Calculated properties

According to harmonic transition-state theory on RPBE//rev-vdW-DF2, the H-transfer step from adsorbed CHC to the Ni(111) surface, CHC* → C2* + H* has a log10 of the forward rate constant in s⁻¹ (200 °C) of 0.4, a log10 of the forward rate constant in s⁻¹ (300 °C) of 2.7, a log10 of the forward rate constant in s⁻¹ (400 °C) of 4.3 and a log10 of the backward rate constant in s⁻¹ (300 °C, per site at unit coverages) of 7.0.